- bare molybdenum(110), reaction SiMe3Cl → SiC3H9* + Cl* (SiMe3Cl = chlorotrimethylsilane), 1.12 nm² cell: rev-vdW-DF2//r2SCAN+rVV10 (remark: not checked against measurements) reaction energy with the products still adsorbed and the surface annealed, referenced to the separated reactants -2.35 eV
- a 4-atom Ni cluster on hydroxylated α-Al2O3(0001), with 15.3 bridging OH per nm², lowest form found, unreacted with the surface: HSE06+D3(BJ)//r2SCAN+rVV10 (remark: the same calculation in r2SCAN+rVV10 missed its lab check; the program warned about an electronic state) −E_form per atom of the adsorbed cluster, relative to isolated adatoms (positive = stable) 0.88 eV, Eb = (E_slab + n E_atom − E_cluster/slab)/n 1.90 eV, ΔE of fission into supported clusters of size 2 and 2 0.92 eV
- reaction CH3CH2CHC* → CH3CHCHC* + H* on Si-terminated ZrSi2(021) (axes c < a < b): harmonic transition-state theory on rev-vdW-DF2 (remark: this method missed its lab check on barriers) log10 of the forward rate constant in s⁻¹ at 200 °C 4.6, log10 of the forward rate constant in s⁻¹ at 300 °C 6.0, log10 of the forward rate constant in s⁻¹ at 400 °C 7.0, log10 of the reverse rate constant in s⁻¹ at 300 °C, per site at unit coverages 2.3
- rutile-phase TiO₂ with 1 substitutional Sn on the Ti sublattice per 8-formula-unit supercell, (001) film at -2% biaxial strain, space group C2/m, the ideal rutile cell's axes a ≤ b, single domain at 0 K and fixed strain: GGA-PBEsol (remark: the same calculation in r2SCAN+rVV10 missed its lab check; a very soft mode makes the permittivity uncertain normal to the film; functionals disagree over twofold along one direction; functionals give different space groups; undoped rutile TiO2 comes out much too soft) minimum principal static relative permittivity 161, second-largest eigenvalue of the total (electronic + ionic) dielectric tensor 233, largest principal static dielectric constant 680